First-principles data

C₂N₂Te₃ (space group Pnma), pressure: 2 GPa by evGW0@PBEsol -> calculated bandgap energy 2.70 eV
PtGa (space group Pm-3m) by GW (G₀W₀@PBEsol) -> calculated bandgap energy 0.00 eV; vs lab value: PtGa (B20, P213): band gap 0 eV (a metal, no gap)
VPdAu (space group Pmmm), uniaxial strain ε = -2% along [001] by r2SCAN meta-GGA -> calculated bandgap energy 0.00 eV
ordered Cd₀.₈Zn₀.₂Se (space group I4̄), -1.2% (001) biaxial strain by HSE06 hybrid DFT -> calculated bandgap energy 1.61 eV
CoCuIn (space group I4mm) by optB88-vdW -> calculated bandgap energy 0.00 eV
Cd₂Hg₂ZnSe₃S₂ (space group Cm), (100) biaxial strain, ε∥ = +2%, ε⊥ = 0 by HSE06 hybrid DFT -> calculated bandgap energy 0.93 eV
ScBiO4 (space group Cmmm), +1% biaxial strain in the (010) plane by HSE06 hybrid DFT (remark: doubtful: two programs disagree under PBEsol) -> calculated bandgap energy 1.68 eV
Pb₃SnS₄ (space group Pmm2), uniaxial strain ε = -2.4% along [010] by rev-vdW-DF2 -> calculated bandgap energy 0.00 eV